{"compound": "intermetallic RhPt2Sn2", "space_group": "No. 164", "system": "on the lattice of RhPt2Ga2", "method": "SevenNet-l3i5 (machine-learned potential)", "remark": "without LO-TO splitting", "maximum zone-center phonon frequency (no LO-TO splitting) [cm^-1]": 270}